Calculated properties

Q: What does DFT-LDA give for the (010) facet of HfPdSi<sub>2</sub> (hafnium palladium silicide) in #26 (20.9 Å film)?
A: The calculated bandgap energy is 0.0 eV.

Q: What does DFT (PBEsol) give for Ge substituting for Al in Mo5RuAl2 in P-4m2 (1 in 8)?
A: The near-Fermi-level density of states (DOS, window half-width ≈ 0.4 eV) is 0.574 states/eV per atom.

Task: estimate the r2SCAN meta-GGA result for GdCuGe in P63/mmc.
Answer: ΔE<sub>f</sub> -0.7 eV per atom

Task: estimate the DFT (PBEsol) result for the point defect Th<sub>i</sub><sup>0</sup> in ThS<sub>2</sub> (thorium sulfide) in #225 (48-atom cell, S-rich).
Answer: defect formation energy 5.4 eV

Task: estimate the rigid-ion Morse (force field) result for Li<sub>8</sub>SnGeO<sub>8</sub> in #38.
Answer: excess enthalpy over a mechanical mixture of Cmcm Li<sub>4</sub>GeO<sub>4</sub> and Cmcm Li<sub>4</sub>SnO<sub>4</sub> 5.518 meV atom⁻¹

Task: estimate the HISS result for a (001) film of Rh-Pd compound Rh<sub>4</sub>Pd (about 14 Å thick ({110} on the underlying cubic axes), with Ir for the outermost Rh).
Answer: work function φ 5.1 eV

Task: estimate the HSE06 hybrid DFT result for Cs<sub>2</sub>BrClF<sub>12</sub> in #148.
Answer: ρ 3.376 g/cc, avg. NN distance r<sub>NN</sub> 1.985 Å, a-axis lattice constant 8.012 Å, cell length c 16.17 Å, mean Cl–neighbor distance (6 nearest neighbors) 1.773 Å and mean Br–neighbor distance (6 nearest neighbors) 1.863 Å

Q: What does MEAM (force field) give for the Pt-Cu compound PtCu in #26?
A: The cell volume per atom is 14 Å3/atom.

Q: What does rev-vdW-DF2 give for a (110) film of Zr-Nb-In compound Zr<sub>2</sub>NbIn (about 12 Å thick, with Sn for the outermost In)?
A: The work function φ is 4.6 eV.

Task: estimate the HISS result for the point defect V<sub>In</sub><sup>0</sup> (site 5 of 5) in In<sub>5</sub>Ga<sub>3</sub>Te<sub>4</sub>Se<sub>4</sub> in #8 (48-atom cell).
Answer: calculated width of the largest electronic gap close to E<sub>F</sub> 0.725 eV and maximum local spin moment 0.270 Bohr magnetons

Q: What does vdW-DF-C09 give for the (100) facet of TiMnO<sub>4</sub> (titanium manganese oxide) in #119 (3.7 Å film)?
A: The maximum local spin moment is 2.551 Bohr magnetons.

Q: What does DFT-LDA give for HfCrS<sub>2</sub>Te<sub>2</sub> in #10?
A: The maximum local spin moment is 2.395 Bohr magnetons.